Computed values

the RPA on the rivals' mixture (on r2SCAN's orbitals) gives Ca1 F1 O3 V1 (Pnma) an energy above the mixture of competing phases (RPA) of 2 meV per atom.

r2SCAN gives Bi1 Se6 Sr1 Y2 (P2/m) a volume per atom of 31.0 Å^3/atom.

r2SCAN+rVV10 gives Mo1 Se3 Y1 (P21/c) (no spin) a D_calc of 6.79 g/cc and a cohesion energy of 4.97 eV/atom.

r2SCAN gives Cd1 Mg3 S4 (P-43m) a bulk modulus B0 of 60 GPa.

r2SCAN predicts that La1 Mo1 N3 (P31c) has a net magnetization of 0.00 μ_B/atom.

r2SCAN predicts that Cs2 O5 Os1 (Fmm2) (no spin) has a formation enthalpy of -1.50 eV/atom.

r2SCAN predicts that MnFe4N5 (I4/m) has a net magnetization of 0.00 μ_B/atom.

r2SCAN+rVV10 predicts that Al5 Bi1 P4 (P1) (no spin) has a formation enthalpy of -0.52 eV/atom.

r2SCAN predicts that Be2 C1 (Fm-3m) has a net magnetization of 0.00 μ_B/atom.

r2SCAN+rVV10 predicts that O5 Si1 Te1 (P21) has a formation enthalpy of -1.86 eV/atom.

r2SCAN gives Co3 Cr2 H6 (C2/m) a formation enthalpy of 0.11 eV/atom.

BEEF-vdW predicts that Hf2 Ta4 W7 (R-3m) has a volume per atom of 18.2 Å^3/atom.

r2SCAN+rVV10 gives In2WO5(O2) (P21/c) a volume per atom of 11.7 Å^3/atom.

r2SCAN+rVV10 predicts that Mn1 N1 S1 (C2/m) has a D_calc of 2.55 g/cc, a formation energy ΔEcp relative to the most competing phases of 73 meV per atom and a cohesion energy of 4.46 eV/atom.

r2SCANh predicts that Cl1 I2 Sb1 (P-1) has a net magnetization of 0.00 μ_B/atom.

r2SCAN+U+rVV10 predicts that Ag1 Cs4 Cu1 F9 H1 (Pmmm) has a D_calc of 4.63 g/cc and a formation energy ΔEcp relative to the most competing phases of 47 meV per atom.

r2SCAN+rVV10 predicts that Ni1 S5 Sb2 Zn1 (Pbcm) has a formation enthalpy of -0.29 eV/atom.

r2SCAN+rVV10 predicts that Au1 Se1 Ta1 (C2/m) has a formation enthalpy of -0.49 eV/atom.

G0W0 from HSE06 predicts that Fe2 Ga1 O6 V1 (R3) (start: HSE06) has a G₀W₀(HSE06) fundamental gap of 2.23 eV, a minimum direct quasiparticle gap within a single spin channel (G_0W_0, HSE06 starting point) of 2.31 eV, a CBM spin splitting ΔE_CBM (G₀W₀/HSE06) of 1.76 eV and a valence band edge spin splitting (HSE06+G0W0) of 1.76 eV.

r2SCAN gives Ca1 Na1 Sb1(211) (P4/nmm) a specific surface energy of 0.52 J/m2.

PBEsol gives the (111) surface of Ti5Ni8Ga3 (Pm-3m) (no spin) a specific surface energy of 2.11 J/m2.

HSE06 predicts that B2 O6 Sc1 Y1 (P-1) has a calculated minimum vertical gap between the valence and conduction bands of 6.38 eV.

r2SCAN+rVV10 predicts that Au3 Mo1 P2 (Pccm) has a formation enthalpy of -0.01 eV/atom.

r2SCAN predicts that rock salt SrTe has a net magnetization of 0.00 μ_B/atom.